{"formula": "alpha-quartz SiO2", "sg": "P3221", "case": "As on Si's site next to interstitial H, charge -1, spin 1/2, about C1 symmetry, nucleus: O with 1 Si at 1.58 Å and 1 As at 1.98 Å, 1.98 Å from the atom with the most spin", "xc": "r2SCAN on HSE06 geometries", "remark": "this charge is never the stable one; in a test radical the isotropic part was over 25% off the all-electron value", "¹⁷O isotropic hyperfine coupling constant [MHz]": -64.3, "¹⁷O axial hyperfine parameter b with A∥ = a + 2b [MHz]": -8.34}
{"formula": "monoclinic hafnium(IV) oxide", "case": "Fe_i, charge -1, spin 1/2, about C1 symmetry, nucleus: O with 1 Fe at 2.02 Å and 3 Hf at 2.11 to 2.15 Å, 2.02 Å from the atom with the most spin", "xc": "DD-PBE0 on HSE06 geometries", "¹⁷O isotropic hyperfine coupling constant [MHz]": -13.6, "¹⁷O axial hyperfine parameter b with A∥ = a + 2b [MHz]": -2.28, "CQ(¹⁷O) [MHz]": -1.61, "N↑ − N↓ in the atom's Voronoi cell [electrons]": 0.008}